| crystal | symmetry | system | method | depth of the S K edge's first peak under the conduction band by the Bethe-Salpeter equation [eV] | linear dichroism of the S K edge [Mb] |
|---|---|---|---|---|---|
| Bi4 S7 Sr1 | Cm | element: S, site: S2 | BSE on r2SCAN | -0.5 | 0.30 |